First-principles data

At the r2SCAN meta-GGA level, an IrOsSiP$_7$(201) slab [#7] (remark: may be polar) shows a γ$_{surf}$ of 1.55 J/m^2.
According to r2SCAN meta-GGA, the (11-20) surface of Sr2Pd2Au15 [R-3m] has a γ$_{surf}$ of 0.91 J/m^2.
According to r2SCAN meta-GGA, a Zn$_2$CdF$_6$(110) slab [#136] has a γ$_{surf}$ of 0.56 J/m^2.
At the r2SCAN+rVV10 level, an Al$_4$GeSb$_2$Te(211) slab [#121] shows a γ$_{surf}$ of 0.86 J/m^2.
According to r2SCAN meta-GGA, a CdMg$_2$As$_2$(01$\bar{1}$1) slab [#164] has a γ$_{surf}$ of 0.52 J/m^2.
At the r2SCAN meta-GGA level, a HfAgSbSe$_4$(100) slab [#91] shows a γ$_{surf}$ of 0.27 J/m^2.
At the r2SCAN meta-GGA level, the (010) surface of PbO [C2/c] shows a γ$_{surf}$ of 0.20 J/m^2.
At the r2SCAN meta-GGA level, an AlScCa$_3$SiS$_8$(001) slab [#14] shows a γ$_{surf}$ of 0.57 J/m^2.